DFT results

Q: What does transition-state theory on rev-vdW-DF2//r2SCAN+rVV10 give for the reaction N-H* + MoOCl4 → N-MoOCl3* + HCl on TiN(111) with NH adsorbed at full coverage in the would-be N positions of the next layer (surface cell area 0.93 nm², p = 10 Pa) (remark: this method missed its lab check on sticking probabilities; crowded by its periodic images; its electronic state is in doubt; the adsorbed molecule is an ion; the path was followed in a higher electronic state; the saddle may be that of another motion)?
A: The log10 of the net rate per site in s⁻¹, ignoring competing reactions (150 °C) is -11.1, the log10 of the net rate per site in s⁻¹, ignoring competing reactions (250 °C) is -6.3, the log10 of the net rate per site in s⁻¹, ignoring competing reactions (350 °C) is -3.0 and the log10 of the net rate per site in s⁻¹, ignoring competing reactions (450 °C) is -0.6.

Q: What does transition-state theory on optB88-vdW//r2SCAN+rVV10 give for the reaction Cl* + HfCp(NMe2)3 → NMe2* + Hf(C5H5)Cl(NMe2)2 (HfCp(NMe2)3 = (cyclopentadienyl)tris(dimethylamido)hafnium) on monoclinic HfO2(-111) chlorinated to 2.3 Cl/nm² at terminal sites and 6.9 Cl/nm² at bridging sites (surface cell area 1.31 nm², p = 10 Pa) (remark: r2SCAN+rVV10 missed its lab check on sticking probabilities; includes the strain of a crowded layer)?
A: The log10 of the net rate per site in s⁻¹, ignoring competing reactions (150 °C) is -16.2, the log10 of the net rate per site in s⁻¹, ignoring competing reactions (250 °C) is -13.9, the log10 of the net rate per site in s⁻¹, ignoring competing reactions (350 °C) is -12.3 and the log10 of the net rate per site in s⁻¹, ignoring competing reactions (450 °C) is -11.2.

Task: estimate the transition-state theory on rev-vdW-DF2//r2SCAN+rVV10 result for the reaction C3H7O* + H2 → iPrOH + H* at a full inhibitor layer of isopropanol (bound by iPrOH → C3H7O* + ½ H2; 4.0 per nm²) on clean W(110) surface (surface cell area 1.48 nm², p = 10 Pa) (remark: r2SCAN+rVV10 missed its lab check on layers' densities and losses; a barrierless path may exist; a higher saddle may lie on the way; the loss may only thin the layer).
Answer: log10 of the net rate per site in s⁻¹, ignoring competing reactions (150 °C) -6.5, log10 of the net rate per site in s⁻¹, ignoring competing reactions (250 °C) -2.7, log10 of the net rate per site in s⁻¹, ignoring competing reactions (350 °C) -0.6 and log10 of the net rate per site in s⁻¹, ignoring competing reactions (450 °C) 0.0

Q: What does transition-state theory on rev-vdW-DF2//r2SCAN+rVV10 give for the reaction [C7H8N]* + HfCl4 → Cl* + [C7H8N]HfCl3 at a full inhibitor layer of p-toluidine (bound by toluidine → C7H8N* + ½ H2; 4.0 per nm²) on bare Cu(111) (1.48 nm² cell, gas at 10 Pa) (remark: not checked against measurements; from a constrained structure, not a true saddle; the separated products may be too high; the top may be a constrained point on the way into the layer; with estimated vibrations)?
A: The log10 of the net rate per site in s⁻¹, ignoring competing reactions (150 °C) is -5.8, the log10 of the net rate per site in s⁻¹, ignoring competing reactions (250 °C) is -4.8 and the log10 of the net rate per site in s⁻¹, ignoring competing reactions (350 °C) is -4.1.

Task: estimate the transition-state theory on optB88-vdW//r2SCAN+rVV10 result for the reaction Ru(tmm)(CO)3 → C7H5O3Ru* + H* (by C-H scission; Ru(tmm)(CO)3 = tricarbonyl(trimethylenemethane)ruthenium) at a full inhibitor layer of octylphosphonic acid (bound by OctPO3H2 → PC8H18O3* + ½ H2; 5.7 per nm²) on clean Ru(0001) surface (surface cell area 1.57 nm², p = 10 Pa) (remark: not checked against measurements; an inhibitor lifts off the surface, over an unknown barrier; from a constrained structure, not a true saddle; includes a rearrangement of the surface; the final products' energy is unknown; the inhibitors move aside, over an unknown barrier; with estimated vibrations).
Answer: log10 of the net rate per site in s⁻¹, ignoring competing reactions (150 °C) -101.9, log10 of the net rate per site in s⁻¹, ignoring competing reactions (250 °C) -82.7 and log10 of the net rate per site in s⁻¹, ignoring competing reactions (350 °C) -69.6

Q: What does transition-state theory on ωB97M-V//r2SCAN+rVV10 give for the reaction OMe* + MoOCl4 → Cl* + MoOCl3(OMe) on α-cristobalite SiO2(101) with 4.9 OCH3 per nm² (1.63 nm² cell, gas at 10 Pa) (remark: r2SCAN+rVV10 missed its lab check on sticking probabilities)?
A: The log10 of the net rate per site in s⁻¹, ignoring competing reactions (150 °C) is -10.5, the log10 of the net rate per site in s⁻¹, ignoring competing reactions (250 °C) is -8.8, the log10 of the net rate per site in s⁻¹, ignoring competing reactions (350 °C) is -7.6 and the log10 of the net rate per site in s⁻¹, ignoring competing reactions (450 °C) is -6.8.